Calculated properties

At the r2SCAN level, orthorhombic CaCuAs2 (space group No. 62) shows a phonon-limited resistivity at 300 K along the best direction in r2SCAN of 43.44 μΩ cm, a ratio of the highest to the lowest resistivity by direction in r2SCAN of 3.63, a phonon-limited resistivity at 77 K by Ziman's formula in r2SCAN of 11.09 μΩ cm, a rise of the phonon-limited resistivity with temperature at 300 K in r2SCAN of 0.353 % per K, a Drude lifetime of the electrons at 300 K in r2SCAN of 7.6 fs and a plasma energy in r2SCAN of 3.25 eV.

According to r2SCAN, hexagonal YCu4Zn (space group No. 187) has a phonon-limited resistivity at 300 K along the best direction in r2SCAN of 12.28 μΩ cm.

At the r2SCAN level, orthorhombic Sc5Pd4Si6 (space group No. 71) shows a phonon-limited resistivity at 300 K along the best direction in r2SCAN of 31.28 μΩ cm.

According to r2SCAN, orthorhombic NaBa4Cd3 (space group No. 47) has a phonon-limited resistivity at 300 K along the best direction in r2SCAN of 47.06 μΩ cm.

According to r2SCAN, Ho4Ir7Ge6 (space group Im-3m) has a phonon-limited resistivity at 300 K along the best direction in r2SCAN of 41.64 μΩ cm.

At the r2SCAN level, ZrCuSn (space group Pnma) shows a phonon-limited resistivity at 300 K along the best direction in r2SCAN of 20.76 μΩ cm, a ratio of the highest to the lowest resistivity by direction in r2SCAN of 2.15, a phonon-limited resistivity at 77 K by Ziman's formula in r2SCAN of 5.50 μΩ cm, a rise of the phonon-limited resistivity with temperature at 300 K in r2SCAN of 0.355 % per K, a Drude lifetime of the electrons at 300 K in r2SCAN of 14.9 fs and a plasma energy in r2SCAN of 3.21 eV.

At the r2SCAN level, orthorhombic Sc3Ir4Al (space group No. 47) shows a phonon-limited resistivity at 300 K along the best direction in r2SCAN of 2.92 μΩ cm.

According to r2SCAN, Hf2ZrC2 (space group C2/m) has a phonon-limited resistivity at 300 K along the best direction in r2SCAN of 17.30 μΩ cm, a ratio of the highest to the lowest resistivity by direction in r2SCAN of 1.81, a phonon-limited resistivity at 77 K by Ziman's formula in r2SCAN of 2.10 μΩ cm, a rise of the phonon-limited resistivity with temperature at 300 K in r2SCAN of 0.448 % per K, a Drude lifetime of the electrons at 300 K in r2SCAN of 17.8 fs and a plasma energy in r2SCAN of 3.65 eV.

According to r2SCAN, orthorhombic Er4GeTe3 (space group No. 65) has a phonon-limited resistivity at 300 K along the best direction in r2SCAN of 30.68 μΩ cm.

At the r2SCAN level, orthorhombic La3Bi2Te (space group No. 71) shows a phonon-limited resistivity at 300 K along the best direction in r2SCAN of 26.19 μΩ cm.

According to r2SCAN, orthorhombic Ti3WMo2B4 (space group No. 38) has a phonon-limited resistivity at 300 K along the best direction in r2SCAN of 9.65 μΩ cm.

At the r2SCAN level, monoclinic Sr2Ag3In (space group No. 8) shows a phonon-limited resistivity at 300 K along the best direction in r2SCAN of 28.93 μΩ cm.